Computed values

Sc4Co2Au (space group R-3m), (0001) surface, 21.3 Å film
functional: WC
calculated VBM–CBM gap: 0.0 eV

Al₅NiCo₂Ru₂(010) (space group Amm2, orthorhombic), 6.1 Å thin film
functional: r2SCAN
density of states within about 0.2 eV of the Fermi energy: 0.550 states/eV per atom
spin polarisation in the vicinity of the Fermi level: -2.58 %
maximum spin magnetic moment on a single atom: 1.420 μ_B

Sn₂Ca₆O (space group P3̄m1, trigonal)
functional: PBEsol
B_0: 41 GPa

Rb4CdZnSn2 (space group C2/m)
functional: PET-OMAD-S (machine-learned potential)
formation enthalpy: -0.2 eV/atom

Rh₂Pt₂Ca₃Ge₄ (space group Immm, orthorhombic), neutral V_{Ge} center (3-fold site), 33-atom simulation cell, with respect to the elemental phases
functional: r²SCAN+SOC
remark: doubtful: it includes the strain energy of another functional's geometry
energy of formation: 1.9 eV

InGaS2Se (space group Cmc21)
functional: r²SCAN+D3(BJ)-ATM
volume per atom: 24 Å³ per atom

SrPd4In (space group F-43m), Co substituting for Pd, 1 in 16
functional: TM
remark: doubtful: it includes the strain energy of another functional's geometry
substitutional energy: 1.0 eV

AlIn₃N₃P (space group P3m1, trigonal)
functional: r2SCAN
volume per atom: 16 Å³ per atom

Pt2Si3 (space group P63/mmc), Co substituting for Si (4-fold site), 1 in 18
functional: r2SCAN
length of lattice vector a: 3.848 angstrom
c-axis length: 12.34 angstrom
average distance from the dopant site to its 4 nearest neighbors: 2.352 angstrom
lattice volume change on a per-atom basis: -0.564 %

Ta2Nb3C2N3 (space group P3m1), P substituting for C (next to 6 Ta), 1 in 8
functional: r2SCAN
substitutional energy: 0.7 eV

SrMg2Ag4 (space group I4/mmm)
functional: PET-OMAD-S (machine-learned potential)
B_0: 55 GPa

Cd₂MgSTe₂(112̄0) (space group P3m1, trigonal), 4.4 Å thin film
functional: LDA
ionization potential: 6.0 eV

Al₃CuNb₂ (space group R3̄m, rhombohedral)
functional: PBEsol+DMFT
largest long-lived d-shell local moment in the paramagnetic state: 0.050 μ_B
maximum equal-time d-shell moment: 1.732 μ_B

V₆Ge₂P (space group P31m, trigonal), neutral Ge_{V} center (13-fold site), supercell size: 27 atoms
functional: r2SCAN
mean outward relaxation of the nearest neighbours around the defect: 0.003 angstrom
maximum host-atom displacement: 0.239 angstrom

BiAuSr (space group P6₃/mmc, hexagonal), neutral V_{Au} center, 24-atom simulation cell, with respect to the elemental phases
functional: TPSS
remark: doubtful: it includes the strain energy of another functional's geometry
energy of formation: 0.3 eV

CuAl2-type FeGe₂, Sb_{Fe} center, 1/8 substitution
functional: r²SCAN+rVV10
density of states within about 0.4 eV of the Fermi energy: 0.434 states/eV per atom
spin polarisation in the vicinity of the Fermi level: -1.17 %
total magnetization of the cell: 13.71 μ_B
maximum spin magnetic moment on a single atom: 2.508 μ_B